First-principles data

AM05 run on ZrNi2Ga, (110) film, about 8 Å thick, with Ge for the outermost Ga finished: DOS near E_F (about ±0.2 eV) = 0.679 states/eV per atom
HISS run on NaCl-type ThN finished: DOS near E_F (about ±0.2 eV) = 0.370 states/eV per atom, average band velocity magnitude at E_F = 9.639 10⁵ m/s
PBEsol run on CaRh2GaSi (100) surface in P4/nmm, slab thickness = 8.2 Å finished: DOS near E_F (about ±0.2 eV) = 0.420 states/eV per atom
r²SCAN run on ZrCuGeAs in P4/nmm finished: DOS near E_F (about ±0.2 eV) = 0.140 states/eV per atom
r²SCAN run on CaP3, film with its surfaces parallel to the (110) planes, thickness of about 11 Å, with substitution of the outermost P by Sb finished: DOS near E_F (about ±0.2 eV) = 0.463 states/eV per atom
vdW-DF3-opt1 run on Pt2Au2Cu3 in P-1, (001) surface, 12.3 Å film finished: DOS near E_F (about ±0.2 eV) = 0.465 states/eV per atom
MGGAC run on ZrTiPdIn (110) surface in P4mm, slab thickness = 12.8 Å finished: DOS near E_F (about ±0.2 eV) = 0.912 states/eV per atom
PBEsol run on CaLa, film with its surfaces parallel to the (110) planes, ~10 Å thick ({100} of the parent cubic lattice), outermost Ca replaced by Li finished: DOS near E_F (about ±0.2 eV) = 1.381 states/eV per atom
PBEsol run on Mn2FeGa in Fm-3m finished: DOS near E_F (about ±0.2 eV) = 0.960 states/eV per atom, average band velocity magnitude at E_F = 1.492 10⁵ m/s, spin polarisation of the electronic states near the Fermi level = 51.24 %, Voigt–Reuss–Hill shear modulus = 70.48 GPa, Young's modulus E in the Hill approximation = 187.0 GPa, single-crystal elastic constant C11 = 214.8 GPa
BEEF-vdW run on Mg4Pd2GaAl (11-20) surface in P-6m2, slab thickness = 8.8 Å (remark: doubtful) finished: DOS near E_F (about ±0.2 eV) = 0.540 states/eV per atom
PBEsol run on YVGe (100) surface in P4/nmm, slab thickness = 9.6 Å finished: DOS near E_F (about ±0.2 eV) = 0.889 states/eV per atom, largest local magnetic moment (spin contribution) = 0.000 μB, spin polarisation of the electronic states near the Fermi level = 0.37 %
PBEsol run on Mn3ReO6 (010) surface in P21/c, slab thickness = 10.5 Å (remark: not the ground state; doubtful: the cell isn't fully relaxed) finished: DOS near E_F (about ±0.2 eV) = 0.171 states/eV per atom, spin polarisation of the electronic states near the Fermi level = 93.23 %, largest local magnetic moment (spin contribution) = 3.950 μB
r2SCAN+SOC run on YNbSi in P4/nmm finished: DOS near E_F (about ±0.2 eV) = 0.989 states/eV per atom
r2SCAN+D3(BJ) run on V2Se in P4/nmm, nanosheet, 2-layer finished: DOS near E_F (about ±0.2 eV) = 0.760 states/eV per atom
AM05 run on Si4C in R-3m, (11-20) surface, 5.2 Å film finished: DOS near E_F (about ±0.2 eV) = 0.194 states/eV per atom
r²SCAN run on YRhPdZn in F-43m finished: DOS near E_F (about ±0.2 eV) = 0.505 states/eV per atom, average band velocity magnitude at E_F = 4.413 10⁵ m/s